## cubic Ba2MgPd6 (Fm-3m, no. 225)
r2SCAN results
cell volume per atom: 21.1 Å3/atom

## hexagonal Hf2N2Te (P63/mmc, no. 194), non-spin-polarized
r2SCAN results
cell volume per atom: 16.3 Å3/atom